First-principles data

When ScHf3Zr3N8 (R-3m) is calculated with DFT (r2SCAN), the wavelength of the reflectance dip is 510 nm and the reflectance at the dip is 9 %.

We ran r²SCAN+U on copper nickel niobium oxide (Cu3Ni4NbO12) (No. 204) and found that its wavelength of the reflectance dip is 580 nm and its reflectance at the dip is 18 %.

We ran DFT (r2SCAN) on LaAg2Al5 (Immm) and found that its wavelength of the reflectance dip is 740 nm and its reflectance at the dip is 59 %.

When calcium cobalt copper nitride (Ca2CoCuN) (No. 123) is calculated with DFT (r2SCAN), the wavelength of the reflectance dip is 530 nm and the reflectance at the dip is 43 %.

When Cs3SrB2O6 (No. 164) is calculated with DFT (r2SCAN), the wavelength of the reflectance dip is 730 nm and the reflectance at the dip is 2 %.

When rhodium bismuth antimonide (RhBiSb) (No. 14) is calculated with DFT (r2SCAN), the wavelength of the reflectance dip is 720 nm and the reflectance at the dip is 52 %.

We ran DFT (r2SCAN) on Sc3Sn (Pm-3m) and found that its wavelength of the reflectance dip is 400 nm and its reflectance at the dip is 33 %.

When intermetallic Mg5Zn2In4 (No. 55) is calculated with DFT (r2SCAN), the wavelength of the reflectance dip is 540 nm and the reflectance at the dip is 80 %.

We ran r²SCAN+rVV10 on Ba2BiAs2 (Immm) and found that its wavelength of the reflectance dip is 490 nm and its reflectance at the dip is 40 %.

We ran r²SCAN+rVV10 on La4SbTe2S (No. 10) and found that its wavelength of the reflectance dip is 700 nm and its reflectance at the dip is 14 %.

When intermetallic Ta2WMo3 (No. 65) is calculated with DFT (r2SCAN), the wavelength of the reflectance dip is 520 nm and the reflectance at the dip is 51 %.

When FeB-type YPt (Pnma) is calculated with DFT (r2SCAN), the wavelength of the reflectance dip is 560 nm and the reflectance at the dip is 42 %.

We ran DFT (r2SCAN) on Sr3Pt4In4 (Immm) and found that its wavelength of the reflectance dip is 470 nm and its reflectance at the dip is 40 %.

We ran r²SCAN+rVV10 on AgGe2Te4 (P-42m) and found that its wavelength of the reflectance dip is 480 nm and its reflectance at the dip is 27 %.

We ran DFT (r2SCAN) on Cu2Au4ZnIn (R-3m) and found that its wavelength of the reflectance dip is 510 nm and its reflectance at the dip is 49 %.

We ran DFT (r2SCAN) on intermetallic MgTiRhPd (No. 216) and found that its wavelength of the reflectance dip is 410 nm and its reflectance at the dip is 44 %.